First-principles data

the aqueous cleavage of the Ge-Si bond of Ge(OSiH3)3-SiH3 (a cluster model of SiGe under its native oxide) by F⁻, 3 further explicit waters, etchant at 1 mol/L, an alternative to the lowest path found, associative path
functional: r2SCAN-D4/SMD//B3LYP-D4
remark: this method missed its lab check; rough, as a constrained structure stands in for a saddle; ωB97M-V's barriers for Ge and SiGe are far above those from measured etch rates
Gibbs energy barrier at 25 °C (largest rise from the reactants or any minimum reached first): 150.1 kJ/mol